Simulation summary

r2SCAN+rVV10//rev-vdW-DF2 gives CH₂C(C)O* + O* → CHC(C)O* + OH* on Mo(111) (remark: the same calculation in rev-vdW-DF2 missed its lab check; the barrier may be too low, as DFT didn't follow the whole path) a ΔE‡ from the separately adsorbed reactants of 1.30 eV.